Crystal & Symmetry & Functional & Heat of formation [eV atom⁻¹] \\
\hline
C15H18ClNO & P21 & r2SCAN+rVV10 & -0.13 \\
TlFe2Cl8 & C2/m & r2SCAN+U+rVV10 & -0.95 \\